crystal  space group  system  functional  remark  result
F loss from OsOF4⁺ to give OsOF3⁺ in the gas phase  -  -  ωB97M-V//ωB97X-D3(BJ)  not checked against measurements; far from the other functionals  dissociation energy at 0 K 3.12 eV
vacuum-separated ZrO2 (-111) slab containing 2 cation layers and constructed from the monoclinic structure (space group P21/c)  -  lattice relaxed parallel to the surface, original as-cut areas, both faces bare  r²SCAN+rVV10  not checked against measurements  ⟨d_bond⟩ in cation layer 1 from the surface (both faces averaged) 2.111 Å
SiH3F adsorbed on Si-terminated MnP-type RhSi(011) (axes b < a < c)  -  -  r²SCAN+rVV10//rev-vdW-DF2  the same calculation in rev-vdW-DF2 missed its lab check; some starts fell apart, so it may be short-lived  adsorption energy (negative values indicate binding) -0.89 eV; formation energy relative to HF(g), SiH4(g) and H2(g) -2.04 eV
benzotriazole adsorbed on bare α-MoO3(010)  -  coverage 0.77 × 10¹⁴ cm⁻², molecular state  HSE06-D3//r²SCAN+rVV10  the gap nearly closes, so it's sensitive to the cell and method  E_ads (negative for stable adsorption) -0.49 eV
SiH3I(a) → SiH3(a) + I(a) on the Cu(111) facet  -  -  rev-vdW-DF2  -  d(Si–I) at the transition state for the bond being cleaved 2.89 Å; imaginary frequency of the transition state (magnitude, rigid slab) 137 cm^-1; total net Bader charge of the adsorbed species in the TS geometry -0.18 e; zero-point vibrational energy correction to the forward reaction barrier 0.00 eV
pentatitanium trisilicide (Ti5Si3)  P6_3/mcm  vacancy-mediated platinum diffusion, substitutional on the Ti site, paired with a Ti vacancy, chemical potentials limited by the elemental phases or spontaneous vacancy formation, competing compounds neglected  r²SCAN  this method missed its lab check; a lower electronic state may exist; diffusion in real samples may be far faster  Q with thermal equilibrium vacancies (Ti-rich limit) 5.18 eV; Q with thermal equilibrium vacancies (Si-rich limit) 3.88 eV
fully strained (unrelaxed in-plane) epitaxial Co layer on Cu(100)  -  3 ML film  r²SCAN+rVV10  -  work function, φ 4.39 eV; minimum interatomic distance between the first monolayer and substrate Cu 2.53 Å; net Bader charge per atom of the first layer 0.07 e; magnitude of the Hirshfeld spin moment per top-layer atom 1.96 μB; top-layer d-band center, εd − EF -1.67 eV
alpha-quartz SiO2  P3221  Ir on Si's site, net spin 0 μB at charge +1 and 1 μB at charge 0, in a metastable form at charge 0  HISS  such values missed their lab check  emission FWHM at 0 K for electron capture in charge state +1 0.59 eV; full width at half maximum of the emission band at 0 K for hole capture at charge 0 0.57 eV